Computed values

Compound & Space group & Case & Method & Formation energy [eV] \\
\hline
ordered MoS1.5Se0.5 & Pmm2, orthorhombic & neutral S vacancy (V_S) (site 2 of 3), 24-atom cell, from the pure elements & r2SCAN+D3(BJ) & 3.30 \\